Calculated properties

hydroxylated monoclinic HfO2(-111), with 2.3 terminal OH and 2.3 bridging OH per nm², O atom (in C8H10O2Ru; bonded to C) of the adsorbed product of the step Ru(dmbd)(CO)3 → Ru(dmbd)(CO)2* + CO (dmbd = 2,3-dimethylbutadiene), coverage 0.76 per nm² / PBEsol ΔSCF on r²SCAN+rVV10 geometries (remark: not checked against measurements; the product may have lower forms) / core-level O 1s binding-energy shift (relative to O bonded to C in gaseous Ru(dmbd)(CO)3): -1.07 eV
uncovered (111) face of copper, Sn atom (bonded to 4 N, and to 2 Cu of the surface) of intact adsorbed Sn(NMe2)4, coverage 0.67 × 10¹⁴ cm⁻² / r²SCAN ΔSCF on r²SCAN+rVV10 geometries (remark: not checked against measurements; partly dissociated, with a bond stretched by over 18%; at best metastable, as a reacted form is lower) / core-level Sn 3d5/2 binding-energy shift (relative to Sn bonded to 4 N in gaseous Sn(NMe2)4, after adding the adsorbate-free surface's work function): -1.54 eV / initial-state part of the Sn 3d5/2 shift (relative to Sn bonded to 4 N in gaseous Sn(NMe2)4, after adding the adsorbate-free surface's work function): 0.84 eV / final-state (screening) part of the Sn 3d5/2 shift (relative to Sn bonded to 4 N in gaseous Sn(NMe2)4, after adding the adsorbate-free surface's work function): -2.38 eV
BF$_3$(ads) on surface-fluorinated monoclinic-phase ZrO$_2$($\bar{1}$11) with 18.0 F per 100 Å², coverage 0.75 × 10¹⁴ cm⁻², molecular state / RPBE-D3//r²SCAN+rVV10 (remark: not checked against measurements; the surface is metastable, as it has a lower form; a bond of the surface opens) / E$_{ad}$ (negative values indicate attraction to the surface): -0.03 eV
silicon carbodiimide nitride [Aea2], La$_{\mathrm{Si}}$ defect / r²SCAN (remark: this charge state isn't settled) / nearest-neighbour distance d$_{NN}$ of La (neighbour: N), charge -3: 2.20 Å / La off-site displacement, q = -3: 1.09 Å
ordered Hf$_{0.5}$Zr$_{0.5}$O$_2$ [Pc], C$_{\mathrm{O}}$ defect, initially on an O site coordinated by 2 Hf + 2 Zr (mean bond 2.19 Å), after trapping an electron on an O site with 2 Hf + 2 Zr (mean bond 2.19 Å), magnetic moment 0 μB for q = +4 and 1 μB for q = +3, q = +3 in its metastable geometry / HISS (remark: it has rearranged away from the named sites; such values missed their lab check) / Franck–Condon shift d$_{FC}$ in charge state +4, from the geometry of charge state +3: 1.40 eV / Huang–Rhys factor in charge state +4, starting from the geometry of charge state +3: 51 / 1D effective phonon energy ħΩ, charge +4, +4/+3 CCD: 23 meV / Franck–Condon shift d$_{FC}$ in charge state +3, from the geometry of charge state +4: 1.22 eV / Huang–Rhys factor in charge state +3, starting from the geometry of charge state +4: 45 / 1D effective phonon energy ħΩ, charge +3, +4/+3 CCD: 22 meV
clean CoSi$_2$(111) surface with Si–Co–Si trilayer termination, surface Co atom (bonded to 7 Si, and to Al of the adsorbate; 0.6 Å below the adsorbate-free surface's top heavy atom) beside intact adsorbed AlMeCl2, coverage 0.91 × 10¹⁴ cm⁻² / r²SCAN on r²SCAN+rVV10 geometries (remark: at best metastable, as a reacted form is lower) / Q$_{Bader}$ of Co (ground state): -1.58 e / Bader charge on Co in the core-hole state, including the charge of the hole: -1.24 e
gallium mononitride, (As$_{\mathrm{N}}$ + Fe$_{\mathrm{Ga}}$) complex, charge +2, spin 5/2, about Cs symmetry, nucleus: Ga with 4 N at 1.93 to 1.96 Å, 3.29 Å from the atom with the most spin, mean of 2 alike / PBEsol on HSE06 geometries (remark: a state with opposed spins is lower; not HSE06's ground state; not a gapped ground state in this method; the isotropic part lacks core polarization) / Fermi contact term for ⁶⁹Ga: 9.99 MHz / b(⁶⁹Ga) (axial hf term, A∥ = a + 2b): 1.33 MHz
the gas-phase ligand exchange TaHCl4 + AlH3 → TaH2Cl3 + AlH2Cl / PBE0-D3(BJ)//ωB97X-D3(BJ) (remark: not checked against measurements) / heat of reaction ΔH at 298 K: -16.5 kJ/mol
polar orthorhombic (Pca21) HfO$_2$ with Y on 6.25% of the cation sites and compensating vacancies on 1.56% of the O sites, (111) film, -2% biaxial strain, one Hf$_{30}$Y$_2$O$_{63}$ SQS, lowest-barrier unconstrained switching path found, 32 f.u. / r²SCAN+rVV10 / average volume per cation in the transition-state structure: 33.03 Å^3 / calculated band-gap energy (at the transition state): 3.69 eV
sublimation 1/2 In2(C12H27O4Si)2(Me)4(s) → InC14H33O4Si(g) (C12H27O4Si has SMILES CC(C)(C)O[Si]([O-])(OC(C)(C)C)OC(C)(C)C), molecular crystal, space group Pnn2, 2 formula units per primitive cell, hypothetical packing copied from the Al analogue / rev-vdW-DF2 (remark: this method missed its lab check on differences between like compounds; the real compound may be bridged, and far less volatile; this functional's sublimation energies depend on the pseudopotentials) / ΔE$_{sub}$ (static, no vibrations): 162.0 kJ/mol / subl. enthalpy (298 K, ΔE$_{static}$ − 2RT approximation): 157.1 kJ/mol
C-type yttrium sesquioxide, Cu$_{\mathrm{Y}}$ defect, at the Y site with 6 O neighbors (average distance 2.28 Å), spin moment 2 μB in the 0 charge state and 1 μB in the -1 charge state, with the 0 charge state in a metastable structure / HSE06 (remark: such values missed their lab check) / full width at half maximum of the emission band at 0 K for electron capture at charge 0: 0.54 eV
alpha-aluminum(III) oxide [R$\bar{3}$c], W$_{\mathrm{i}}$ defect, charge +2, spin 1, about S6 symmetry, nucleus: O with 4 Al at 1.89 to 2.17 Å and 1 W at 2.08 Å, 2.08 Å from the atom with the most spin, mean of 6 alike / r²SCAN on HSE06 geometries / e²qQ/h for ¹⁷O: 1.36 MHz / site spin magnetisation (Voronoi-cell integration): 0.081 electrons
a-In–Ga–Zn–O with cation ratio In:Ga:Zn = 2:3:1, O atom (bonded to 2 In and 2 Ga; 2.65 Å from the defect) at an O vacancy holding one H (charge +1; as H on metal; the missing O was bonded to 2 In and 2 Ga; nearest metals Ga at 1.9 Å, Ga at 2.4 Å, In at 2.4 Å, In at 2.8 Å and In at 3.4 Å) / HSE06 on r²SCAN geometries (remark: such values missed their lab check; a learned potential made the glass) / ¹⁷O quadrupole coupling constant (C_Q): -3.17 MHz
amorphous In-Ga mixed oxide with a molar In-to-Ga ratio of 2:1, In atom (bonded to 6 O; 2.90 Å from the defect) at an O vacancy with one H 4.3 Å away (charge -1; as H on metal; the missing O was bonded to 2 In and 1 Ga; the metals nearest to the vacant site are In at 1.8 Å, In at 2.0 Å, In at 2.2 Å, In at 2.3 Å and In at 3.8 Å) / r²SCAN (remark: such values missed their lab check, which had only other elements; a learned potential made the glass; it may ionize in a larger cell; metals trap two of the electrons, and in HSE06 such forms are almost never as stable as charge +1) / quadrupole coupling constant C_Q of ¹¹⁵In: -279 MHz / electric field gradient asymmetry parameter: 0.34
wurtzite Al0.75Sc0.25N with Si on 4.17% of the cation sites and C on 4.17% of the anion sites, stress-free, one quasi-random Al34Sc12Si2C2N46 cell, uniform polarization reversal through the layered hexagonal structure / r²SCAN+rVV10 (remark: not checked against measurements) / ferroelectric switching barrier: 149.3 meV per formula unit / E$_{reversed}$ − E$_{initial}$ (dopants fixed in place): 42.6 meV per formula unit / P$_s$ along c (ΔP/2): 118.4 μC/cm2
a-In–Ga–Zn–O with cation ratio In:Ga:Zn = 2:1:3, In atom (bonded to 6 O; 2.81 Å from the defect) at interstitial H (charge -1; as a hydroxyl; nearest metals Zn at 2.3 Å, Zn at 2.4 Å, Zn at 2.5 Å, Zn at 2.6 Å and In at 2.8 Å) / r²SCAN (remark: such values missed their lab check, which had only other elements; a learned potential made the glass; metals trap two of the electrons, and in HSE06 such forms are almost never as stable as charge +1; includes a lasting rearrangement of the glass; the sign means little, as η is near 1) / quadrupole coupling constant C_Q of ¹¹⁵In: -142 MHz / electric field gradient asymmetry parameter: 0.92
h-boron nitride, (Si$_{\mathrm{B}}$ + Si$_{\mathrm{B}}$) complex, at the measured lattice, charge +1, spin 1/2, about C1 symmetry, nucleus: Si with 3 N at 1.69 to 1.71 Å, part of the defect and with the most spin / PBEsol on HSE06 geometries (remark: the isotropic part lacks core polarization) / ²⁹Si isotropic hyperfine coupling constant: -822 MHz / axial spin-dipolar term b of the ²⁹Si A-tensor (A∥ = a$_{iso}$ + 2b): -57.0 MHz
zinc-blende Si$_{0.5}$Ge$_{0.5}$, (Ga$_{\mathrm{Si}}$ + V$_{\mathrm{Si}}$) complex, ordered alloy, q = 0, S = 1/2, approximately C1 symmetry / PBEsol on HSE06 geometries / net unpaired spin on all gallium atoms combined: 0.01 electrons / net unpaired spin on all germanium atoms combined: 0.61 electrons / net unpaired spin on all silicon atoms combined: 0.38 electrons
cassiterite (tin(IV) oxide), Ca$_{\mathrm{Sn}}$ defect, charge +1, spin 3/2, about Cs symmetry, nucleus: Sn with 6 O at 1.99 to 2.15 Å, 2.15 Å from the atom with the most spin / DD-PBE0 on HSE06 geometries (remark: the ground state is unsure) / site spin magnetisation (Voronoi-cell integration): -0.006 electrons
a-In–Ga–Zn–O with cation ratio In:Ga:Zn = 3:2:1, 12 Zn atoms, melt-quench model no. 3, without defects / r²SCAN (remark: such values missed their lab check; a learned potential made the glass) / average magnitude of the ⁶⁷Zn quadrupole coupling constant C_Q over all Zn atoms: 21.2 MHz / mean absolute ⁶⁷Zn quadrupolar coupling constant C_Q over the 9 sites coordinated by 4 O atoms: 23.7 MHz / mean absolute ⁶⁷Zn quadrupolar coupling constant C_Q over the 3 sites coordinated by 5 O atoms: 13.8 MHz
Mo(110) with 0.5 ML O in threefold hollows, (2×1), one impact of a neutral 35 eV Ar atom, θ = 0°, impact point 0.1 Å from the topmost atom, O, trajectory 0.10 Å from O sitting 1.1 Å above the top and 1.65 Å from top-level Mo, T = 0 K, depth measured downward from the host's top atom, negative above it / r²SCAN molecular dynamics (remark: one trajectory, not a mean) / projectile–nearest-atom separation at 1 fs: 3.32 Å / projectile–nearest-atom separation at 6 fs: 2.67 Å / projectile–nearest-atom separation at 11 fs: 2.04 Å / projectile–nearest-atom separation at 16.1 fs: 1.54 Å / projectile–nearest-atom separation at 23.1 fs: 1.42 Å / projectile–nearest-atom separation at 52.8 fs: 1.99 Å
the gas-phase ligand exchange AlF3 + SiH(CH3)3 → AlHF2 + SiF(CH3)3 / transition-state theory with Eckart tunneling on CCSD(T)//ωB97X-D3(BJ) (remark: not checked against measurements) / log10 rate constant (cm3 molecule-1 s-1, 100 °C, high-P limit): -17.3 / log10 rate constant (cm3 molecule-1 s-1, 200 °C, high-P limit): -16.7 / log10 rate constant (cm3 molecule-1 s-1, 300 °C, high-P limit): -16.2 / log10 rate constant (cm3 molecule-1 s-1, 400 °C, high-P limit): -15.9
isolated slab with 6 metal-atom layers built from bulk antipolar Pbca ZrO$_2$ in the (001) orientation, indices based on a 10.1 × 5.3 × 5.1 Å cell, adsorbate-free, 1 Ge on the Zr sublattice per 53 Å² cell, dopants at surface cation sites / r²SCAN on r²SCAN+rVV10 geometries (remark: the same calculation in r2SCAN+rVV10 missed its lab check) / segregation energy per Ge atom from the film center, negative if favored: -1.172 eV per Ge
the aqueous cleavage of the Hf-O bond of Hf(OSiH3)2(OH)-OSiH3 (a cluster model of a silicate of Hf) by F⁻, 3 further explicit waters, etchant at 1 mol/L, a path on which the metal first binds the new group / ωB97M-V/SMD//B3LYP-D4 (remark: this method missed its lab check; includes the metal's uptake of water; the metal may hold too few waters; forms with a further bridge, which can be much lower, were left out) / ΔG$_{PC}$ relative to isolated reactants (T = 25 °C): -50.7 kJ/mol